Sn3S2Se4 (R3) / RPBE+D3(BJ) / effective mass of electrons: 0.30 mₑ
Ga2B3N3P2 (Cm, No. 8), P = 15 GPa / GLLB-SC / effective mass of electrons: 0.45 mₑ
VNa3As2Cl2 (Fmm2, No. 42), P = 0.5 GPa / DFT-PBE / effective mass of electrons: 0.77 mₑ
Zr3Cl4F2, two-dimensional (2D) nanosheet, in-plane uniaxial ε = +1.5%, ⊥ shortest lattice translation / AM05 (remark: doubtful) / effective mass of electrons: 1.21 mₑ
PbLi4Se2I2 (P4/mmm, No. 123) / DFT-PBEsol / effective mass of electrons: 0.25 mₑ
SiMoN2H4 (Amm2) / rev-vdW-DF2 / effective mass of electrons: 1.65 mₑ
Ag2TaNbO6 (R-3) / DFT-PBEsol / effective mass of electrons: 0.45 mₑ
TiMgO3 (C2/m, No. 12), +2% equibiaxial strain in (001) / DFT-r2SCAN / effective mass of electrons: 4.84 mₑ
Zn5Se2Te3 (R3m, No. 160), +1% equibiaxial strain in (10-10) / DFT-PBE / effective mass of electrons: 0.07 mₑ
h-BN (P63/mmc), at 0.5 GPa / r2SCAN+rVV10 / effective mass of electrons: 0.52 mₑ
ScGe2SbSe5 (P3m1, No. 156) / DFT (LDA) / effective mass of electrons: 0.60 mₑ
TiSnS2Se2 (P3m1) / r2SCAN+rVV10 (remark: doubtful: the gap is so narrow that the bands may be inverted) / effective mass of electrons: 0.59 mₑ
WSnLi6S8 (P-42m, No. 111) / DFT-r2SCAN (remark: doubtful: the gap is so narrow that the bands may be inverted) / effective mass of electrons: 1.86 mₑ
Ga6NP5 (C222, No. 21) / mBJ (remark: doubtful) / effective mass of electrons: 0.20 mₑ
3R-CuScO2, +2.25% [11-20]/[1-100] shear strain / r2SCAN+D3(BJ) (remark: doubtful) / effective mass of electrons: 0.67 mₑ
LuCsS2O8 (C2/m, No. 12), +1.5% equibiaxial strain in (100) / DFT-PBE / effective mass of electrons: 0.54 mₑ